When Ba(OH)2·H2O (Pmc21) is calculated with r²SCAN+SOC, the valence-band spin splitting Δ_v is 6 meV, the valence-band spin-splitting coefficient α is 0.12 eV Å and the magnitude of the conduction-band spin splitting is 0.00 meV. When PtYGe (Pnma, No. 62) is calculated with r2SCAN, the interband ε_2 averaged over 800–2500 nm is 20. We ran r2SCAN on NbInO4 (Pnc2, No. 30) and found that its effective mass of electrons along the crystallographic b axis is 2.1 m0, its effective mass of electrons along the crystallographic c axis is 3.6 m0 and its effective electron mass in the a direction is 4.9 m0. We ran r²SCAN+rVV10 on Sn2CuAgSe4 (Fmm2, No. 42) and found that its electric field gradient (EFG) V_zz at silver nuclei is -5.41 ×10²¹ V/m², its Ag quadrupolar asymmetry parameter η_Q is 0.51, its electric field gradient (EFG) V_zz at copper nuclei is -2.23 ×10²¹ V/m², its Cu quadrupolar asymmetry parameter η_Q is 0.79, its Cu quadrupolar coupling constant C_Q (absolute value) is 11.9 MHz and its highest Cu NQR frequency is 6.54 MHz. When Sr3PtP4 (Immm) is calculated with HSE06, the theoretical E_g (with SOC) is 0.00 eV. We ran r2SCAN on Co4FeCr3 (I4/mmm, No. 139) and found that its mass per unit volume is 7.92 g/cm³. We ran r²SCAN+U on K3CdNi2F9 (P-3m1) and found that its density-of-states mass of conduction electrons is 0.60 m0, its CB effective density of states at 300 K is 1.2e+19 cm⁻³, its separation between the lowest conduction band and the next one of the same spin is 0.48 eV and its ΔE to next VB (same spin) is 0.00 eV. When V2Hf2C3 (C2/m, No. 12) is calculated with r2SCAN, the L* (CIELAB colour) is 74, the colour parameter a* is 3, the b* value is 7 and the CIE 1976 a,b chroma is 7. We ran r2SCAN on Pd5IrTi6 (Immm, No. 71) and found that its ρλ product along the least favorable axis is 13.4 ×10⁻¹⁶ Ω m². When AuAc4O7 (C2/m, No. 12) is calculated with r2SCAN, the V/N is 17.4 A^3/atom. We ran r²SCAN+U+rVV10 on FeRb4TeCl12 (P4/mmm, No. 123) and found that its net spin moment is 0.22 μB per atom. When TiBa4N4 (P-1, No. 2) is calculated with HSE06, the theoretical minimum direct band gap is 1.69 eV and the theoretical E_g (with SOC) is 1.67 eV. We ran r2SCAN on Cu2AgPS4 (Pmn2_1, No. 31) and found that its B/G ratio is 2.77, its longitudinal speed of sound is 5.09 km/s, its transverse speed of sound is 2.51 km/s, its average acoustic velocity is 2.82 km/s, its Debye temperature (Θ_D) is 317 K and its minimum lattice thermal conductivity is 0.80 W/(m K). We ran HSE06 on Ba3Sb4O (P2_1/c, No. 14) and found that its theoretical minimum direct band gap is 0.82 eV, its theoretical E_g (with SOC) is 0.71 eV and its theoretical SOC-corrected minimum direct gap is 0.78 eV. When Pb6MoO12B2 (Cmcm, No. 63) is calculated with r²SCAN+rVV10, the ⟨q_Bader⟩(Pb) is 1.38 e, the ⟨q_Bader⟩(Mo) is 2.67 e, the ⟨q_Bader⟩(B) is 2.40 e and the ⟨q_Bader⟩(O) is -1.31 e. We ran r²SCAN+rVV10 on InSr4N (Cmcm, No. 63) and found that its saturation magnetic polarisation J_s is 0.008 T and its spin polarization P at the Fermi energy is 67 %.